Calculated properties

* Mg11PtW12O48 (space group C2, No. 5): r2SCANh magnetic moment 0.00 μ_B/atom
* Ni16CoSi7O32 (space group Cm, No. 8): r2SCAN+U density 5.01 g/cm³, E_compound − E_competing phases 30 meV atom⁻¹